Simulation summary

a 4-atom Nb cluster on a free monolayer of MoS2, with one top S in 16 missing, unreacted with the surface
functional: HSE06+D3(BJ)//r²SCAN+rVV10
remark: the same calculation in r2SCAN+rVV10 missed its lab check; rests on an intact structure that is metastable against reacting with the surface; the flat form isn't level
energy of the heaped or upright form less the flat-lying form: 0.88 eV

zinc-blende GaP (F-43m, No. 216), Pd_Ga center, charge 0, spin 3/2, about Td symmetry, nucleus: P with 4 Ga at 2.36 to 2.37 Å, 5.94 Å from the atom with the most spin, mean of 12 alike
functional: DD-PBE0 on HSE06 geometries
remark: the ground state is unsure
net spin on the atom (in its Voronoi cell): 0.032 electrons

hydroxylated (0001) surface of α-Al2O3 at a bridging OH coverage of 15.3 nm⁻², band of the rock of SiH2 bonded to Cl and O (mixed with the antisymmetric Al-O stretch of O bonded to two Al and Si; one mode per cell) at the reacting site after the step O-H* + SiH2Cl2 → O-SiH2Cl* + HCl, A_cell = 1.4 nm²
functional: rev-vdW-DF2
remark: not checked against measurements; the product may have lower forms
infrared intensity (per cell, field normal to the surface): 3.7 km/mol

RhCl(CO)2* dissociation into RhCl(CO)* and CO* on Al-precovered Rh(211) (5.6 Al/nm²), lateral cell area: 1.07 nm²
functional: harmonic transition-state theory on RPBE//rev-vdW-DF2
remark: a ligand is bound by another atom than usual; an adsorbed state may be short-lived; it may split as it lands; may be too fast, as any rise to the separated fragments isn't counted
log10 of the forward rate constant in s⁻¹ (200 °C): 12.3
log10 of the forward rate constant in s⁻¹ (300 °C): 12.4
log10 of the forward rate constant in s⁻¹ (400 °C): 12.4

HfZrO4 (P21, No. 4), Be_Zr center, alloy with ordered site occupancies
functional: DFT (r2SCAN)
remark: this charge state isn't settled
distance from the Be atom to its nearest neighbour, O (charge +3): 1.66 Å
displacement of the Be atom from the lattice site (charge +3): 0.84 Å
distance from the Be atom to its nearest neighbour, O (charge +2): 1.67 Å
displacement of the Be atom from the lattice site (charge +2): 0.62 Å
distance from the Be atom to its nearest neighbour, O (charge -1): 1.54 Å
displacement of the Be atom from the lattice site (charge -1): 1.08 Å

Co (Fm-3m, No. 225), self-supporting film (orientation (100), thickness 2.94 nm), 17-atomic-layer-thick film
functional: DFT (PBEsol)
remark: a lower magnetic state may have been missed
density of states at the Fermi level: 1.16 states/(eV atom)

abstraction reaction Ta(CH3)3Cl2 + H → Ta(CH2)(CH3)2Cl2 + H2 in the gas phase
functional: r²SCAN-D4//ωB97X-D3(BJ)
remark: the same calculation in ωB97M-V missed its lab check on activation energies
activation enthalpy at 298 K (from separated reactants, doublet path): 0.1 kJ/mol

Cl diffusion along the Σ13 (431)[-111] symmetric tilt grain boundary in bcc Mo
functional: DFT (PBEsol)
remark: the same calculation in r2SCAN missed its lab check
migration barrier of the pair of substitutional Cl and a vacancy on Mo sites (along [-111]): 1.70 eV
migration barrier of the pair of substitutional Cl and a vacancy on Mo sites (along [2-57]): 2.07 eV
migration barrier of the Cl interstitial or interstitialcy (along [-111]): 0.76 eV
migration barrier of the Cl interstitial or interstitialcy (along [2-57]): 2.47 eV

4H-SiC, Cl_C–Si_C, 4H polytype, charge +2, Cs symmetry, local vibrational mode: the highest of 2, in a phonon gap
functional: PBEsol at r²SCAN's lattice
remark: its lab check passed, but had no case like this
harmonic wavenumber: 678 cm-1

Al4Sb3As (P-43m), O on Sb's site, an ordered alloy, with the pure elements as reservoirs
functional: rev-vdW-DF2 with HSE06 band edges
remark: not checked against measurements
formation energy with Fermi level in mid gap: -2.38 eV
most stable charge with Fermi level in mid gap: -1 e

amorphous In-Ga-Zn-O (In:Ga:Zn = 3:1:1), O atom (bonded to 1 In, 1 Ga and 1 Zn; 1.82 Å from the defect) at interstitial H (charge +1; as a hydroxyl; nearest metals In at 2.4 Å, Zn at 2.6 Å, In at 2.6 Å, In at 2.9 Å and Ga at 3.0 Å)
functional: DFT (r2SCAN)
remark: such values missed their lab check; a learned potential made the glass
quadrupole coupling C_Q of ¹⁷O: 4.08 MHz
field-gradient asymmetry η: 0.45

amorphous SiO2 on an amorphous InGaZnO4 substrate (structural model 2), Si atom (bonded to 4 O at 1.60 to 1.64 Å; 3.4 Å from the defect's centre; 1.2 Å into the amorphous SiO2 from the interface) at an O vacancy (charge 0; 2.9 Å into the amorphous SiO2 from the interface) in a stack
functional: PBEsol ΔSCF on HSE06 geometries
remark: atoms' shifts narrowly missed their lab check; one small model of the interface; includes a wider rearrangement of the stack; atoms move off their sites; the carrier is trapped on other atoms nearby; the frozen core made Si's shifts 12% too large in test molecules
core-level Si 2p binding-energy shift (relative to the same atom without the defect): -0.56 eV
initial-state part of the Si 2p shift (relative to the same atom without the defect): -0.49 eV
final-state (screening) part of the Si 2p shift (relative to the same atom without the defect): -0.07 eV